HBr-treated bixbyite In2O3(111) (bare before treatment, 6.8 HBr/nm² adsorbed), 1.78 nm² cell; r2SCAN+rVV10 (remark: a rebuilt layer, which a real surface needn't reach; from a provisional projection); mean Br-In ICOHP (added Br bonded to 1 In): -5.13 eV; mean Br-In bond order ICOBI (added Br bonded to 1 In): 0.81